## SrCaZr2O6 in #123
DFT-r2SCAN results
electron effective mass m*: 0.52 m₀

## Y2Sc2InN5 in I4/mmm, -2.4% biaxial strain in the (001) plane
PET-OMAD-S (machine-learned potential) results
E_strain: 17.76 meV per atom
average of the two in-plane principal stresses (tension taken as positive): -9.979 GPa

## SrAl2ZrO6 in #121
DFT-PBEsol results
volume per atom: 10.2 A^3/atom

## BiSbSeTe2, isolated sheet
DFT-r2SCAN results
ionization potential: 5.25 eV

## MgIn2N2F2 in #216
SevenNet-0 (machine-learned potential) results
remark: without LO-TO splitting
top zone-centre optical mode: 587 cm^-1

## LaHg in #221, in the LaZn lattice
AM05 results
calculated bandgap: 0.00 eV

## Al2InGaSe6 in #146
r2SCAN+rVV10 results
harmonic average of the effective mass of holes over crystal directions: 0.525 m₀

## La2TiNbO7 in #40
MACE-MPA-0 (machine-learned potential) results
ΔHf: -3.26 eV per atom